* a-InZnO (In:Zn = 1:5), O atom (of a hydroxyl; neighbours Zn at 1.94 Å (which has 4 O), In at 2.02 Å (4 O); H at 1.025 Å; 1.02 Å from the defect) at an O vacancy holding two H (charge +2; as one H on metal and a hydroxyl; the missing O was bonded to 2 In and 2 Zn; nearest metals Zn at 1.9 Å, Zn at 1.9 Å, In at 2.6 Å, In at 2.9 Å and Zn at 3.3 Å): DFT-r2SCAN (remark: such values missed their lab check; a learned potential made the glass) C_Q (e²qQ/h) of ¹⁷O 7.09 MHz, quadrupole asymmetry parameter η 0.27
* GaSb, vanadium on the gallium site, most stable geometry for each charge state: DFT-r2SCAN (remark: not checked against measurements) Ω_rel at q = 0 2.7 Å3, dE_f/dε for biaxial strain in the (001) plane, tension positive, q = 0 -10 meV/%, ∂E_form/∂ε for [110] uniaxial loading with free lateral relaxation, tensile strain positive, charge 0 -5 meV/%
* β-Si3N4(0001) with NH2 and NH coverages of 6.0 and 6.0 nm⁻², band of the N-H stretch of weakly hydrogen-bonded NH2 bonded to Si (one mode per cell) at the reacting site before the step N-HfCl2(NH2)* + NH3 → N-HfCl(NH2)2* + HCl (earlier: HfCl4 binds at N-H and loses Cl as HCl, then NH3 replaces the grafted group's Cl with NH2, releasing HCl), cell area 1.5 nm²: rev-vdW-DF2 (remark: such values missed their lab check in r2SCAN+rVV10) vibrational frequency in the harmonic approximation 3240 cm^-1
* anatase TiO2(001) hydroxylated to 4.7 terminal OH groups/nm², F atom (bonded to Cl, and to Ti of the surface) of intact adsorbed ClF3, surface coverage 0.78 nm⁻²: HSE06 ΔSCF on r2SCAN+rVV10 geometries (remark: its lab check passed, but had no case like this; the real surface's full reconstruction is left out; partly dissociated, with a bond stretched by over 18%; less sure, as electrons probably drifted into a level that the hole pulls down) F 1s binding energy (referenced to the vacuum level of the adsorbate-free surface, calibrated to one measured line) 691.88 eV
* ZrSiO4 (space group I41/amd), vacancy of O next to interstitial H, charge -2, spin 1/2, about C1 symmetry, nucleus: Zr with 1 H at 1.87 Å and 6 O at 2.23 to 2.66 Å, with the most spin: r2SCAN on HSE06 geometries local spin population from Voronoi analysis 0.390 electrons
* AlRh (space group Pm-3m, no. 221), vacancy-mediated antimony diffusion, starting pair Sb_Rh–V_Rh, lowest pair with Sb at Al's site, elemental or spontaneous-vacancy rich limits, no competing compounds: DFT-r2SCAN (remark: this method missed its lab check; may not be converged with the cell's size; an upper bound; diffusion in real samples may be far faster) activation energy of diffusion with equilibrium vacancies, Rh-rich 4.88 eV, activation energy of diffusion with equilibrium vacancies, Al-rich 3.10 eV
* α-cristobalite SiO2(101) with 4.9 single silanols per nm², band of the O-C stretch of CH3 bonded to O (the 3rd highest in wavenumber of 3 such; one mode per cell) at the reacting site before the step O-Hf(OMe)3* → O-HfH(OMe)2* + H2C=O (earlier: Hf(OMe)4 monomer binds at O-H and loses OMe as MeOH), 1.6 nm² cell: rev-vdW-DF2 (remark: such values missed their lab check in r2SCAN+rVV10) vibrational frequency in the harmonic approximation 1035 cm^-1
* reaction CH3C(CH2)CH2* → tmm* + H* on Al-terminated NiAl(100), tmm: trimethylenemethane: RPBE//rev-vdW-DF2 forward barrier Ea,fwd, referenced to the adsorbed reactant 0.81 eV
* monoclinic HfO2 (space group P21/c), Lu on Hf's site next to Nb on Hf's site, in its lowest form at each charge: HSEsol (remark: not checked against measurements) trace of the relaxation volume tensor for q = +1, EF at the VBM 0.0 Å3, trace of the relaxation volume tensor for q = +1, EF at the CBM 1.8 Å3
* ordered Ga0.75Al0.25P (space group P-43m, no. 215), sulfur on the phosphorus site, ordered alloy: DD-RSH-CAM + a hydrogenic model with r2SCAN's band mass (remark: this method missed its lab check) trap level Et − Ev (0/+) 2.33 eV, trap depth Ec − Et (0/+) 0.04 eV
* Br-substituted hydroxylated MgO(111) (13.1 bridging OH/nm² before substitution, 6.6 OH/nm² replaced), reaction OH(surface) + 1/2 Br2(g) → Br(surface) + 1/2 O2(g) + 1/2 H2(g), 0.92 nm² surface cell: HSE06//r2SCAN+rVV10 (remark: not checked against measurements; a rebuilt layer, which a real surface needn't reach) mean reaction energy between zero coverage and this coverage 2.32 eV
* a-InGaO (In:Ga = 1:5), O atom (bonded to 4 Ga; to 3 Ga without the defect; 3.50 Å from the defect) at an O vacancy with one H 3.2 Å away (charge -1; as H on metal; the missing O was bonded to 3 Ga; the metals nearest to the vacant site are Ga at 1.6 Å, In at 1.8 Å, Ga at 2.1 Å, Ga at 3.1 Å and Ga at 3.4 Å): HSE06 on r2SCAN geometries (remark: such values missed their lab check; a learned potential made the glass; metals trap two of the electrons, and in HSE06 such forms are almost never as stable as charge +1) C_Q (e²qQ/h) of ¹⁷O 2.64 MHz
* Si (space group P6_3/mmc, no. 194), hexagonal-diamond structure, in tension along [2-1-10], other stresses relaxed: DFT-PBEsol (remark: not checked against measurements) nominal tensile strain at the stress maximum 19.1 %
* an N dangling bond (backed by three Ga) near the interface of Si3N4 on the polar faces of Al0.25Ga0.75N, 0.9 Å into the Al0.25Ga0.75N from interface 2, the N face, (000-1), of Al0.25Ga0.75N against Si3N4, total charge 0, reaction: N• + H2 → N-H + H: DFT-r2SCAN (remark: one path at one site in one model; not checked against measurements) ΔE(∞), reactants and products each at infinite separation 0.07 eV
* amorphous 1:4:1 indium-gallium-zinc oxide, Zn atom (bonded to 4 O; 3.35 Å from the defect) at an O vacancy with one H 2.5 Å away (charge +1; as H on metal; the missing O was bonded to 3 Ga; the metals nearest to the vacant site are Ga at 1.8 Å, Ga at 2.2 Å, Ga at 2.3 Å, Zn at 2.8 Å and Ga at 3.1 Å): DFT-r2SCAN (remark: such values missed their lab check; a learned potential made the glass) C_Q(⁶⁷Zn) -27.9 MHz, quadrupole asymmetry parameter η 0.43
* (111) facet of CaF2, reaction Ca* + 2 F* + HCOOH(g) → Ca vacancy + CaF(HCOO)(g) + HF(g) at a top Ca atom (originally bonded to 7 F), 1.52 nm² surface cell: RPBE//r2SCAN+rVV10 (remark: r2SCAN+rVV10 missed its lab check on which materials etch) energy of the overall reaction per atom removed 4.45 eV
* hydroxylated α-Al2O3(0001) (15.3 bridging OH nm⁻²), reaction O-H* + O-Sn(OH)3* → (O)2Sn(OH)2* + H2O (condensation; following O-H* + SnCl4 → O-SnCl3* + HCl and then O-SnCl3* + H2O → O-SnCl2(OH)* + HCl and then O-SnCl2(OH)* + H2O → O-SnCl(OH)2* + HCl and then O-SnCl(OH)2* + H2O → O-Sn(OH)3* + HCl; the grafted Sn is bonded to one O and two OH of the surface), 1.37 nm² supercell: transition-state theory on HSE06-D3(BJ)//r2SCAN+rVV10 (remark: not checked against measurements; a higher saddle may lie on the way; the products lie above the transition state) log10 of the barrier-crossing rate constant (k in s⁻¹) at 100 °C 5.0, log10 of the barrier-crossing rate constant (k in s⁻¹) at 200 °C 6.5, log10 of the barrier-crossing rate constant (k in s⁻¹) at 300 °C 7.5, log10 of the barrier-crossing rate constant (k in s⁻¹) at 400 °C 8.2
* restructured amorphous InGaZnO4 surface bearing OH groups following uptake of 5.2 HCl per nm², 1.16 nm² surface cell: r2SCAN+rVV10 (remark: a rebuilt layer, which a real surface needn't reach; one patch of a glass that a learned potential made) ⟨q_Bader⟩ after modification, lifted surface O bonded to 1 added H -1.21 e
* Si–N bond cleavage by HF together with H3O⁺ in the silicon nitride cluster model Si(OH)3-NHSi(NH2)3 in aqueous solution, 3 extra explicit H2O, [preassociated etchant] = 1 M, associative mechanism: LC-ωPBE-D3(BJ)/SMD//B3LYP-D4 (remark: this method missed its lab check) Gibbs free energy of the product complex relative to the separated reactants at 25 °C -80.5 kJ/mol
* surface reaction SiH3Cl(ads) → SiH2Cl(ads) + H(ads) on Co/Si-terminated CoSi(100) initially covered with CO at 3.4 per nm², surface cell area 1.17 nm²: r2SCAN+rVV10//rev-vdW-DF2 (remark: the same calculation in rev-vdW-DF2 missed its lab check on clean surfaces' barriers; the slab's lower magnetic state isn't used; the clean surface's value is doubtful) transition-state destabilisation relative to the clean surface, both energies referenced to the gas (positive = less stable) -0.13 eV
* Ge(100)-(2×1), with one SH and one H on each dimer, and every SH on the same side of the row, band of the Si-S stretch of S bonded to Ge and Si (one mode per cell) at the reacting site after the step S-H* + SiMe3(NMe2) → S-SiMe3* + HNMe2, 1.3 nm² cell: r2SCAN+rVV10 (remark: the product may have lower forms) mean length of the bonds involved in the stretch 2.169 Å, Cartesian force constant of the bonded pair projected onto the bond axis 9.3 eV/Å²
* Hf on Ga's site near the interface of amorphous HfO2 on amorphous InGa3Zn2O8, 3.8 Å into the amorphous InGa3Zn2O8 from interface 1, at a site bonded to 5 O: HISS (remark: one site in one model; shallow levels aren't counted) stable charge q between the valence and conduction band edges of a-InGa3Zn2O8 1 e
* a-InZnO (In:Zn = 5:1), O atom (neighbours In at 2.05 Å (which has 5 O), In at 2.08 Å (5 O), In at 2.09 Å (5 O)), non-defective cell, melt-quench realization 4: HSE06 ΔSCF on r2SCAN geometries (remark: not checked against measurements; a learned potential made the glass) ΔBE(O 1s) relative to the O mean in the defect-free film 0.26 eV
* amorphous 3:2:1 indium-gallium-zinc oxide, O atom (bonded to 1 In, 1 Ga and 1 Zn; 2.65 Å from the defect) at interstitial H (charge -1; as a hydroxyl; nearest metals Ga at 2.3 Å, In at 2.5 Å, Ga at 2.5 Å, In at 2.6 Å and In at 2.9 Å): DFT-r2SCAN (remark: such values missed their lab check; a learned potential made the glass; metals trap two of the electrons, and in HSE06 such forms are almost never as stable as charge +1; includes a lasting rearrangement of the glass) C_Q (e²qQ/h) of ¹⁷O 4.20 MHz, quadrupole asymmetry parameter η 0.38
* Dy2O3 (space group Ia-3, no. 206), iron interstitial: DFT-r2SCAN Q_Bader(Fe), q = +5 1.85 e, Q_Bader(Fe), q = +3 1.59 e, Q_Bader(Fe), q = +2 1.25 e, Q_Bader(Fe), q = +1 0.80 e, Q_Bader(Fe), q = 0 0.35 e, Q_Bader(Fe), q = -1 -0.13 e
* O dangling bond (backed by one Si) near the interface of SiO2 on Si0.5Ge0.5(001) strained to Si, 5.3 Å into the amorphous SiO2 from interface 1, total charge 0, reaction: O-H → bare O + H on a nearby anion: r2SCAN + transition-state theory with a kT/h prefactor (remark: one path at one site in one model; not checked against measurements) common logarithm of the forward rate coefficient in s⁻¹, with zero-point correction, at 125 °C -22.5, common logarithm of the forward rate coefficient in s⁻¹, with zero-point correction, at 400 °C -7.8, log10(k_reverse [s⁻¹]) at 125 °C, incl. ZPE 8.4, log10(k_reverse [s⁻¹]) at 400 °C, incl. ZPE 10.5
* O interstitial near the o-Hf0.5Zr0.5O2(100)/a-SiO2 interface, 3.0 Å into the orthorhombic Hf0.5Zr0.5O2 from interface 2, bonded to 1 Hf + 2 Zr at charge +1, bonded to 1 Hf + 2 Zr at charge -2: HISS (remark: one site in one model; includes a wider rearrangement of the stack; the defect moves or rebonds away from this site; its depth differs with its charge; the same calculation in HSE06 missed its lab check) U_eff (q = 0) 1.85 eV
* gaseous WCp, name: (cyclopentadienyl)tungsten: binary-encounter-Bethe (BEB) theory on Hartree-Fock orbitals with an ωB97M-V threshold (remark: not checked against measurements; a ground state's spin is unsure; a structure keeps a stray imaginary mode) σ_ion (total, electron impact, 8 eV) 1.01 Å²
* Cl elimination from adsorbed SiH3Cl to adsorbed SiH3 on Si-terminated CoSi2(111) carrying 4.0 Cp/nm², surface cell area 1.49 nm²: harmonic transition-state theory on rev-vdW-DF2 (remark: this method missed its lab check on clean surfaces' barriers; the layer has a lower arrangement that the search missed; a structure isn't fully relaxed; a lower path, on which other bonds change too, may exist; the barrier may be too low, as DFT didn't follow the whole path) log10 kf(200 °C) in s⁻¹ -3.7, log10 kf(300 °C) in s⁻¹ -0.7, log10 kf(400 °C) in s⁻¹ 1.5, log10 of the reactive sticking coefficient at 300 °C, neglecting site blocking by the layer -13.1
* surface reaction Si2H6(ads) → SiH3SiH2(ads) + H(ads) on Ni/Si-terminated NiSi(111) initially covered with CH2CHCH2 at 1.7 per nm², surface cell area 1.16 nm²: rev-vdW-DF2 (remark: this method missed its lab check on clean surfaces' barriers) activation energy of the reverse reaction from the separately adsorbed products 1.27 eV, ETS − E(gas-phase reactant) -0.42 eV
* a-InZnO (In:Zn = 1:2), O atom (neighbours Zn at 2.00 Å (which has 3 O), Zn at 2.02 Å (4 O), In at 2.11 Å (4 O), In at 2.31 Å (6 O); 2.66 Å from the defect) at an O vacancy (charge 0; the missing O was bonded to 2 In and 2 Zn; nearest metals In at 1.8 Å, Zn at 1.8 Å, Zn at 2.5 Å, In at 2.7 Å and Zn at 3.1 Å): LAK on r2SCAN geometries (remark: such values missed their lab check; a learned potential made the glass) C_Q (e²qQ/h) of ¹⁷O -1.65 MHz, quadrupole asymmetry parameter η 0.37
* BAs (F-43m) with 3.12% of the As atoms replaced by Se (1.1×10²¹ cm⁻³), neutral dopants in a periodic supercell, undoped r2SCAN lattice parameters, without SOC: TASK on r2SCAN geometries (remark: not checked against measurements) EF − EC (rigid-band approximation, undoped host at the same electron concentration) 0.313 eV, rigid-band density of states at the Fermi level of the undoped host at the same electron concentration 6.2e+21 per eV per cm³